DFT results

Compound, Symmetry, Case, Theory, Result
HgP2, "P6_3/mmc, no. 194", -, r2SCAN+rVV10, "number of electrons in occupied 5d states per Hg atom 10; mercury 5d band centre (filled states only, valence band top at zero) -6.10 eV; number of electrons in occupied 3p states per P atom 3.3; phosphorus 3p band centre (filled states only, valence band top at zero) -4.79 eV"
AlRhO2, P63/mmc, -, r2SCAN, formation energy per atom -2.17 eV atom⁻¹
Sr2Ca2CoFe3O12, "Pm, no. 6", -, r2SCAN+U, saturation magnetisation μ_0M_s 0.79 T; spin polarization P at the Fermi energy 100 %
Ca3La5Se8, "R-3m, no. 166", -, r2SCAN+rVV10, absorptive part of the interband relative permittivity at 3 eV 1.0; absorptive part of the interband relative permittivity at 5 eV 7.4
Ti4Nb3, "P2_1/m, no. 11", -, r2SCAN, calculated bandgap 0.00 eV
HfRhSn, "F-43m, no. 216", -, r2SCAN, real part of the relative permittivity at 633 nm 16; imaginary permittivity ε″ at 633 nm 1.1
tetragonal MnFeAs, -, -, r2SCAN, modulus of rigidity (G) 52.0 GPa; E 132 GPa; Poisson ratio 0.27; mass per unit volume 7.03 g/cm3; bulk modulus −V(∂P/∂V) 96.3 GPa; elastic anisotropy (universal index) 0.49
ZnInAlF6, Imma, -, r2SCAN, bulk modulus −V(∂P/∂V) 55.4 GPa
FeCo2Ni9, "P4/mmm, no. 123", -, r2SCAN, N(E_F) 0.84 per eV per atom
Hf3Zn2Al, "P4/mmm, no. 123", -, r2SCAN, hyperbolic window width 0.00 eV; average interband dielectric loss factor ε″ over the 800–2500 nm band 36
TiRhP, "Pnma, no. 62", -, r2SCAN, modulus of rigidity (G) 110 GPa; E 283 GPa; Poisson ratio 0.29; mass per unit volume 7.36 g/cm3; bulk modulus −V(∂P/∂V) 221 GPa; elastic anisotropy (universal index) 0.12
Ba2FeO3F, "P4/nmm, no. 129", -, r2SCAN+U, calculated bandgap 2.80 eV
La4SnBiTe2, "P2/m, no. 10", Sn-119 Mossbauer data, r2SCAN+rVV10, tin isomer shift referenced to SnO2 or CaSnO3 1.96 mm/s; Sn Mössbauer ΔE_Q -0.14 mm/s; Sn-site V_zz 1.64 ×10²¹ V/m²; η_Q(Sn) 0.20
Ca2IrGe3, "Fmmm, no. 69", -, r2SCAN, "plasma frequency 3.11 eV; rms electron group velocity at E_F 3.83 ×10⁵ m/s; ρ_0λ product 21.4 ×10⁻¹⁶ Ω m²; ħω_p,min 1.93 eV; maximum Drude plasma frequency 3.65 eV; product of resistivity and electron mean free path along the most favourable axis 15.8 ×10⁻¹⁶ Ω m²"
BaGa7, "C2/m, no. 12", -, r2SCAN, absorptive part of the interband relative permittivity at 3 eV 19; absorptive part of the interband relative permittivity at 5 eV 3.8
SrHAsO4·H2O, Pbca, -, r2SCAN, elastic modulus c44 33.0 GPa; elastic modulus c55 16.2 GPa; elastic modulus c66 28.2 GPa